[LDA] (Zn, Si)-codoped w-AlN with Zn on 16.7% and Si on 16.7% of cation sites, film orientation (0001), -2% biaxial strain, single quasi-random Al32Zn8Si8N48 supercell, mono-domain (remark: the same calculation in r2SCAN+rVV10 missed its lab check): d33,eff of a clamped film along the film normal = 2.30 pm/V
[r2SCAN] Ti-alloyed polar Pca2₁ Hf0.5Zr0.5O2 with Ti on 12.5% of cation sites, (111) layer strained biaxially by 0%, random alloy modelled by a single Hf14Zr14Ti4O64 SQS, no domain walls, long axis as 1 and polarization direction as 3, fluorite taken as the nonpolar reference (remark: not checked against measurements): d33,eff of a clamped film along the film normal = -5.20 pm/V
[LDA] La-doped wurtzite Al0.75Sc0.25N with La on 16.7% of cation sites, film orientation (0001), -3% biaxial strain, single quasi-random Al28Sc12La8N48 supercell, mono-domain (remark: the same calculation in r2SCAN+rVV10 missed its lab check): d33,eff of a clamped film along the film normal = 4.95 pm/V
[r2SCAN+rVV10] wurtzite Al0.67Sc0.33N with Ga on 8.33% of the cation sites, (0001) film at -3% biaxial strain, one quasi-random Al28Sc16Ga4N48 cell, single domain (remark: this method missed its lab check): d33,eff of a clamped film along the film normal = 4.80 pm/V
[PBEsol] polar orthorhombic (Pca21) Hf0.5Zr0.5O2 with Y on 6.25% of the cation sites and compensating vacancies on 1.56% of the O sites, (001) film at +3% biaxial strain, one quasi-random Hf15Zr15Y2O63 cell, single domain, axis 1 the long one and 3 along the polarization as counted from fluorite (remark: not checked against measurements): d33,eff of a clamped film along the film normal = -7.71 pm/V
[r2SCAN+rVV10] Ga-doped wurtzite Al0.75Sc0.25N with Ga on 8.33% of cation sites, film orientation (0001), 0% biaxial strain, single quasi-random Al32Sc12Ga4N48 supercell, mono-domain (remark: this method missed its lab check): d33,eff of a clamped film along the film normal = 8.32 pm/V
[LDA] polar orthorhombic (Pca21) Hf0.5Zr0.5O2 with Ti on 6.25% of the cation sites, (111) film at +3% biaxial strain, one quasi-random Hf15Zr15Ti2O64 cell, single domain, axis 1 the long one and 3 along the polarization as counted from fluorite (remark: not checked against measurements; linear only in small strains; functionals disagree widely): d33,eff of a clamped film along the film normal = 2.67 pm/V
[LDA] Sn-alloyed polar Pca2₁ Hf0.5Zr0.5O2 with Sn on 18.8% of cation sites, stress-free, one Hf13Zr13Sn6O64 SQS, monodomain, 1 = long axis, 3 = polarization direction with fluorite as the nonpolar reference (remark: not checked against measurements): d33,f of a substrate-clamped film along the c axis = -6.43 pm/V
[r2SCAN] Ce-alloyed polar Pca2₁ HfO2 with Ce on 6.25% of cation sites, (001) layer strained biaxially by -1%, random alloy modelled by a single Hf30Ce2O64 SQS, no domain walls, long axis as 1 and polarization direction as 3, fluorite taken as the nonpolar reference (remark: not checked against measurements): d33,eff of a clamped film along the film normal = -2.52 pm/V
[PBEsol] Gd-doped polar orthorhombic Hf0.5Zr0.5O2 (Pca2₁) with Gd on 6.25% of cation sites and charge-compensating vacancies on 1.56% of O sites, (111) layer strained biaxially by +3%, random alloy modelled by a single Hf15Zr15Gd2O63 SQS, no domain walls, long axis as 1 and polarization direction as 3, fluorite taken as the nonpolar reference (remark: not checked against measurements): d33,eff of a clamped film along the film normal = 2.16 pm/V
[LDA] Ba-doped polar orthorhombic ZrO2 (Pca2₁) with Ba on 6.25% of cation sites and charge-compensating vacancies on 3.12% of O sites, (001) layer strained biaxially by +2%, random alloy modelled by a single Zr30Ba2O62 SQS, no domain walls, long axis as 1 and polarization direction as 3, fluorite taken as the nonpolar reference (remark: not checked against measurements): d33,eff of a clamped film along the film normal = -8.50 pm/V
[LDA] (Ca, Si)-codoped w-AlN with Ca on 8.33% and Si on 8.33% of cation sites, film orientation (0001), -1% biaxial strain, single quasi-random Al40Ca4Si4N48 supercell, mono-domain (remark: the same calculation in r2SCAN+rVV10 missed its lab check): d33,eff of a clamped film along the film normal = 4.22 pm/V